{"formula": "an O vacancy near the interface of SiO2 on 4H-SiC(11-20)", "case": "4.7 Å into the amorphous SiO2 from interface 2, at a site bonded to 2 Si", "xc": "HSE", "remark": "one site in one model", "net spin polarization N↑ − N↓ in charge state +2 [Bohr magnetons]": 0.00, "minimum silicon–silicon separation across the vacancy in the +2 charge state [Å]": 5.28}